{"compound": "corundum (Al2O3)", "system": "nearest-neighbor F(O)–H(i) pair, charge 0, C1 symmetry, local vibrational mode: the 3rd highest of 3", "method": "PBEsol at r2SCAN's lattice", "harmonic vibrational frequency (80-site supercell, single k-point) [cm⁻¹]": 981}
{"compound": "one Mn atom on free-standing monolayer h-BN with a four-atom hole (one N and its three neighbours)", "system": "where it lands", "method": "r2SCAN+rVV10", "remark": "this method missed its lab check", "atom-to-midplane distance of the sheet [Å]": 0.04}
{"compound": "single Cu adatom on Ta(110) with 0.25 ML W substituted into the top layer", "method": "transition-state theory on RPBE with r2SCAN+rVV10's prefactor", "remark": "not checked against measurements; the added element's arrangement is assumed", "Γ_hop per path in the easiest direction at 25 °C [s⁻¹]": 73000, "Γ_hop per path in the easiest direction at 100 °C [s⁻¹]": 2.2e+06, "Γ_hop per path in the easiest direction at 250 °C [s⁻¹]": 1e+08, "Γ_hop per path in the easiest direction at 400 °C [s⁻¹]": 8.9e+08}
{"compound": "gas-phase dissociative electron attachment e⁻ + nBuNH2 → nBu + NH2⁻", "system": "parent molecule: butylamine", "method": "CCSD(T)//ωB97X-D3(BJ)", "remark": "not checked against measurements", "Eth (thermochemical, 0 K) [eV]": 2.86}